Calculated properties

[harmonic transition-state theory on RPBE//rev-vdW-DF2] CH2CC* dissociation to CHCC* + H* at the (321) surface of molybdenum: log10 of the forward rate constant in s⁻¹ (200 °C) = 8.0, log10 of the forward rate constant in s⁻¹ (300 °C) = 8.8, log10 of the forward rate constant in s⁻¹ (400 °C) = 9.5, log10 of the backward rate constant in s⁻¹ (300 °C, per site at unit coverages) = 3.6